Computed values

compound & system & functional & remark & binding energy E_b of the aluminum 2p3/2 level with respect to the vacuum level of the surface without adsorbates (calibrated to one measured line) [eV] \\
\hline
bare amorphous Al2O3 substrate & surface Al atom (bonded to 4 O; 2.4 Å below the adsorbate-free surface's top heavy atom) beside reacted HfCl4 (split into Cl3Hf (on Al and O) and Cl (on Al)), coverage 0.90 per nm² & r2SCAN ΔSCF on r2SCAN+rVV10 geometries & its lab check passed, but had no case like this; one small patch, and a learned potential made the glass; its calibration, in a metal, may not carry over; other products may be lower & 80.43 \\